Computed values

We ran a tunnelling model on r²SCAN (VASP, relaxed) on the In-for-Si substitution at plane 2, site 4 (4-fold coordinated by Si) in a-Ti$_{0.50}$Si$_{0.50}$-on-Si contact sample 24 and found that its common logarithm of the specific contact resistance ρ$_c$ in Ω·cm² is -9.26. We ran a tunnelling model on HSE06 + spin-orbit coupling on S substituting for Si in the film (site 1, 2 Ti and 2 Si neighbors) of the amorphous Ti$_{0.50}$Si$_{0.50}$/Si contact (wide sample 9) and found that its common logarithm of the specific contact resistance ρ$_c$ in Ω·cm² is -9.12. When Ga substituting for Si in plane 3 (site 1, 4 Si neighbors) at the a-Ti$_{0.50}$Si$_{0.50}$/Si interface, wide sample 6 is calculated with a tunnelling model on r²SCAN (VASP, relaxed), the common logarithm of the specific contact resistance ρ$_c$ in Ω·cm² is -9.17. When Ga for Ge in the film (site 4, with 3 Ti, 2 Ge and 2 Si as neighbours) at a contact of amorphous Ti0.33(Si,Ge)0.67 on Si0.5Ge0.5, sample 3 is calculated with a tunnelling model on r²SCAN (VASP, relaxed), the common logarithm of the specific contact resistance ρ$_c$ in Ω·cm² is -9.00.